We ran r²SCAN on MgMn₃Se₂Te₂ (P3m1) (on the lattice of MgZn3Se2Te2) and found that its mean distance to the closest neighbouring atom is 2.564 angstrom and its mean distance d_avg of the 4 nearest atoms from the Mn site is 2.568 angstrom. When Pd₅PtSn₈ (P2/m) (+2.4% shear strain between [001] and [010]) is calculated with r²SCAN, the mean distance to the closest neighbouring atom is 2.709 angstrom, the shortest center-to-vertex distance in the Sn coordination polyhedron is 2.671 angstrom and the longest Sn–neighbour distance in the first coordination sphere is 3.077 angstrom. When CaO₃Sb (R3̄) (+3% shear strain between [11-20] and [0001]) is calculated with HSE06, the mean distance to the closest neighbouring atom is 2.085 angstrom, the shortest center-to-vertex distance in the Ca coordination polyhedron is 2.314 angstrom and the longest Ca–neighbour distance in the first coordination sphere is 2.591 angstrom. We ran r²SCAN on GeO₆PbTe (P6̄c2) (on the lattice of BaGeTeO6) and found that its mean distance to the closest neighbouring atom is 2.005 angstrom and its mean distance d_avg of the 6 nearest atoms from the Pb site is 2.667 angstrom. We ran HSE06 on CuV2O6 (P-1) (+2% uniaxial strain along [001], other dimensions held) and found that its mean distance to the closest neighbouring atom is 1.722 angstrom, its shortest center-to-vertex distance in the O coordination polyhedron is 1.630 angstrom and its longest O–neighbour distance in the first coordination sphere is 1.993 angstrom. We ran PBEsol on CoO (F4̄3m) (spins up-up-down-down) and found that its mean distance to the closest neighbouring atom is 1.884 angstrom. We ran r²SCAN on CoNiSi2 (P21) (+3.6% shear strain between [010] and [001]) and found that its mean distance to the closest neighbouring atom is 2.311 angstrom, its shortest center-to-vertex distance in the Si coordination polyhedron is 2.277 angstrom and its longest Si–neighbour distance in the first coordination sphere is 2.795 angstrom. When ZnZr (Pm-3m) (on the lattice of CuZr) is calculated with r²SCAN, the mean distance to the closest neighbouring atom is 2.819 angstrom and the mean distance d_avg of the 8 nearest atoms from the Zn site is 2.819 angstrom. When FeN₂Sr (Cmce) (+2.25% biaxial strain in the (100) plane, other dimensions held) is calculated with r²SCAN, the mean distance to the closest neighbouring atom is 1.970 angstrom, the shortest center-to-vertex distance in the Fe coordination polyhedron is 1.738 angstrom and the longest Fe–neighbour distance in the first coordination sphere is 1.897 angstrom. We ran r²SCAN on K₂O₅Zr₂ (C2/m) (on the lattice of K2Ti2O5) and found that its mean distance to the closest neighbouring atom is 2.054 angstrom and its mean distance d_avg of the 5 nearest atoms from the Zr site is 1.998 angstrom. When CaFeO₆Te (P312) (spins up-up-down) is calculated with PBEsol, the mean distance to the closest neighbouring atom is 1.939 angstrom. We ran PBEsol on LiMg₂Sc₂ (I4/mmm) (on the lattice of Mg2Sc2Cu) and found that its mean distance to the closest neighbouring atom is 2.930 angstrom and its mean distance d_avg of the 8 nearest atoms from the Li site is 2.857 angstrom. We ran r²SCAN on Mo6W5Ru (Immm) (on the lattice of Ta6W5Ru) and found that its mean distance to the closest neighbouring atom is 2.773 angstrom and its mean distance d_avg of the 8 nearest atoms from the Mo site is 2.787 angstrom. When Ir₂MgPb₂ (Pmmn) (on the lattice of MgIr2Sn2) is calculated with r²SCAN, the mean distance to the closest neighbouring atom is 2.696 angstrom and the Pb-site bond distance averaged over the first neighbor shell is 2.901 angstrom. When Na₃SSe₃V (R3m) (on the lattice of Ag3VSSe3) is calculated with HSE06, the mean distance to the closest neighbouring atom is 2.325 angstrom and the mean distance d_avg of the 4 nearest atoms from the Na site is 2.572 angstrom. When Ag9Cu3Sn4 (Pm) (-4.5% biaxial strain in the (010) plane, other dimensions held) is calculated with r²SCAN, the mean distance to the closest neighbouring atom is 2.738 angstrom, the shortest center-to-vertex distance in the Ag coordination polyhedron is 2.673 angstrom and the longest Ag–neighbour distance in the first coordination sphere is 3.020 angstrom. When Sr2Bi2O2Se3 (C2/m) (+3% biaxial strain in the (001) plane, other dimensions held) is calculated with HSE06, the mean distance to the closest neighbouring atom is 2.463 angstrom, the shortest center-to-vertex distance in the Sr coordination polyhedron is 2.494 angstrom and the longest Sr–neighbour distance in the first coordination sphere is 2.498 angstrom. When OPtTe (P4/nmm) (on the lattice of NiTeO) is calculated with PBEsol, the mean distance to the closest neighbouring atom is 2.171 angstrom and the mean distance d_avg of the 4 nearest atoms from the Pt site is 2.038 angstrom. When Bi₄Se₃Te₃ (R3m) (on the lattice of Bi4S3Te3) is calculated with r2SCAN+D3(BJ), the mean distance to the closest neighbouring atom is 2.987 angstrom and the Se-site bond distance averaged over the first neighbor shell is 3.016 angstrom. We ran PBEsol on AlN₃Ti₄ (P6₃/mmc) (+2.4% biaxial strain in the (0001) plane, other dimensions held) and found that its mean distance to the closest neighbouring atom is 2.195 angstrom, its shortest center-to-vertex distance in the N coordination polyhedron is 2.075 angstrom and its longest N–neighbour distance in the first coordination sphere is 2.147 angstrom. When Ag₂BaGe₃ (P6/mmm) (on the lattice of BaAg2Sn3) is calculated with r²SCAN, the mean distance to the closest neighbouring atom is 3.062 angstrom and the mean distance d_avg of the 8 nearest atoms from the Ge site is 3.071 angstrom. When CaCsI₃ (Cmcm) (on the lattice of CsPbI3) is calculated with HSE06, the mean distance to the closest neighbouring atom is 3.342 angstrom and the mean distance d_avg of the 6 nearest atoms from the Ca site is 3.202 angstrom. When Ba2CdB2O6 (R-3m) (on the lattice of Ba2MgB2O6) is calculated with r²SCAN, the mean distance to the closest neighbouring atom is 1.693 angstrom and the mean distance d_avg of the 6 nearest atoms from the Cd site is 2.224 angstrom. We ran HSE06 on Ba₂BrKO₆ (R3̄) (on the lattice of KBa2O6I) and found that its mean distance to the closest neighbouring atom is 2.076 angstrom and its mean distance d_avg of the 6 nearest atoms from the Br site is 1.796 angstrom.